Computed values

rev-vdW-DF2 run on CHC(C)NH2 adsorbed on the Co/Si-terminated CoSi2(110) surface finished: nearest surface Si distance from adsorbate C = 1.85 angstrom, nearest surface Co distance from adsorbate C = 1.87 angstrom, longest C–C bond in the adsorbed species = 1.47 angstrom, intramolecular C–H bond length of the adsorbed species = 1.10 angstrom, intramolecular C–N bond length of the adsorbed species = 1.36 angstrom, longest N-H bond length in the adsorbate = 1.02 angstrom
rev-vdW-DF2 run on CHCHCHCHC adsorbed on Si/Ti-terminated C54-TiSi2(131) (axes a < b < c) finished: nearest surface Si distance from adsorbate C = 1.85 angstrom, nearest surface Ti distance from adsorbate C = 2.19 angstrom, nearest surface Ti distance from adsorbate H = 1.99 angstrom, longest C–C bond in the adsorbed species = 1.45 angstrom, longest C-H bond length in the adsorbate = 1.13 angstrom
rev-vdW-DF2 run on CO adsorbed on Si-terminated Mo3Si(110) precovered with 17.0 O per nm², slab area 1.35 × 10⁻¹⁴ cm² per cell (remark: the surface itself rearranges; the layer rearranges into a lower form than its reference; the search may have missed a lower arrangement of the layer; may include a further rebuilding of the surface) finished: nearest surface Si distance from adsorbate C = 2.03 angstrom, intramolecular C–O bond length of the adsorbed species = 1.13 angstrom